Simulation summary

model 3 of the SiO2/Si(001) interface, Si atom (bonded to 4 Si at 2.35 to 2.48 Å; 2.2 Å from the defect's centre; 7.6 Å into the Si from the interface) at a Si vacancy (charge -1; spin moment 1 μB; 8.8 Å into the Si from the interface) in a stack by hybrid DFT (HSE06) (remark: one small model of the interface; atoms move off their sites) -> intrinsic-atomic-orbital (IAO) charge of Si (ground state) -0.05 e
nitrided SiO2/4H-SiC(11-20), Si atom (bonded to 4 O at 1.61 to 1.66 Å; 1.6 Å into the amorphous SiO2 from the interface) in a stack by hybrid DFT (HSE06) (remark: one small model of the interface) -> intrinsic-atomic-orbital (IAO) charge of Si (ground state) 1.83 e